Simulation summary

When the (11-20) surface of hafnium nitride (HfN) (space group P63/mmc) (4.7 Å film) is calculated with CHGNet 0.3.0 (machine-learned potential), the surface energy γ is 1.28 J/m2.
When intermetallic LaY4(0001) (space group R-3m) (14.4 Å film) is calculated with r²SCAN+SOC (remark: doubtful: it includes the strain energy of another functional's geometry), the surface energy γ is 0.98 J/m2.
When GeSiN2O(010) (space group Cc) (5.6 Å film) is calculated with DFT (PBEsol), the surface energy γ is 1.89 J/m2.
When intermetallic Au5Sn(10-10) (space group R32) (5.9 Å film) is calculated with r2SCAN meta-GGA (remark: doubtful: it includes the strain energy of another functional's geometry), the surface energy γ is 0.71 J/m2.
We ran r²SCAN+SOC on the (010) surface of Zr3Ti2TaN6 (zirconium titanium tantalum nitride) (space group C2/m) (14.0 Å film) (remark: doubtful: it includes the strain energy of another functional's geometry) and found that its surface energy γ is 2.60 J/m2.
We ran HSE06 hybrid DFT on intermetallic TiBi2(100) (space group Fddd) (7.2 Å film) (remark: doubtful: it includes the strain energy of another functional's geometry) and found that its surface energy γ is 0.78 J/m2.
When the (101) surface of Ag9Cu (space group P4/m) (10.1 Å film) is calculated with PET-OMAD-S (machine-learned potential), the surface energy γ is 1.29 J/m2.
We ran HSE06 hybrid DFT on the (100) surface of Au2ZnAl2 (space group Pmmn) (10.7 Å film) (remark: doubtful: it includes the strain energy of another functional's geometry) and found that its surface energy γ is 1.09 J/m2.